* η-MgZn$_2$, Cd dopant on a Mg site, site fraction 1/12: DFT-PBEsol ΔE$_{sub}$ 0.5 eV
* cubic Na$_3$SbS$_4$, (001) slab, 10.7 Å thick film: HSE06@PBE ionisation energy 7.0 eV